Computed values

| Crystal | Symmetry | Functional | Formation enthalpy [eV/atom] |
|---|---|---|---|
| Y$_3$HfN$_4$ | Cmmm | PET-OMat-S (machine-learned potential) | -1.83 |